DFT results

1. Na$_{2}$SrBiF (space group P4/mmm): DFT (PBEsol) ΔE$_{f}$ -1.52 eV/atom
2. CaPb3Se4 (space group Cmmm): hybrid DFT (HSE06) lowest optical-branch frequency at the BZ center (negative for an imaginary mode) 37.85 cm⁻¹
3. Bi2Se2Te (space group Immm): DFT (LDA) ΔE$_{f}$ -0.20 eV/atom; vs observed: Bi2Se2Te (R-3m): formation enthalpy -128 kJ/mol
4. Zn$_{4}$SSe$_{2}$Te (space group Pmm2): MACE-MPA-0+D3(BJ) (machine-learned potential) lowest optical-branch frequency at the BZ center (negative for an imaginary mode) 40.85 cm⁻¹
5. SnTaS$_{3}$Se (space group P3m1): rVV10 lowest optical-branch frequency at the BZ center (negative for an imaginary mode) 24.65 cm⁻¹
6. Pb$_{4}$CdS$_{5}$ (space group R$\bar{3}$m): DFT (LDA) (remark: without LO-TO splitting) highest-frequency Γ mode without LO–TO splitting 244 cm⁻¹
7. yttrium(III) selenide (Y$_{2}$Se$_{3}$) (space group C2/m), +1.5% biaxial strain parallel to (001): DFT (PBEsol) ΔE vs. the undeformed cell 3.364 meV atom⁻¹, half-trace of the in-plane stress tensor (compression negative) 1.268 GPa
8. Ba$_{3}$Lu$_{4}$O$_{9}$ (space group R32), -1% biaxial strain parallel to (0001): DFT (PBEsol) (remark: without LO-TO splitting) highest-frequency Γ mode without LO–TO splitting 691 cm⁻¹
9. Nb4SiCN2 (space group Pmm2): hybrid DFT (HSE06) volume per atom 12.3 Å³ per atom
10. RbClF$_{2}$ (space group R$\bar{3}$m): MS1 volume per atom 26.9 Å³ per atom
11. MgZn$_{2}$CdTe$_{4}$ (space group Pm): WC ΔE$_{f}$ -0.41 eV/atom
12. Ti2GeO (space group R3m): MACE-MPA-0 (machine-learned potential) (remark: doubtful: it relaxed to a cell whose proportions differ from the given one's by over 8%; without LO-TO splitting) highest-frequency Γ mode without LO–TO splitting 341 cm⁻¹
13. Cu$_{2}$CdGeS$_{2}$Se$_{2}$ (space group Fmm2), -1.2% biaxial strain parallel to (001): DFT (r2SCAN) volume per atom 21.2 Å³ per atom
14. In$_{3}$Al$_{2}$P$_{3}$As$_{2}$ (space group Imm2), (001) plane strained biaxially by +2%, remaining dimensions unchanged: PET-MAD-S 1.6 (machine-learned potential) lowest optical-branch frequency at the BZ center (negative for an imaginary mode) 50.64 cm⁻¹
15. Mo$_{4}$W$_{5}$ (space group P$\bar{3}$m1): DFT (PBEsol) density of states within about 0.2 eV of the Fermi energy 0.508 states/eV per atom
16. Ga7N2P5 (space group R3m): SevenNet-l3i5 (machine-learned potential) lowest optical-branch frequency at the BZ center (negative for an imaginary mode) 41.78 cm⁻¹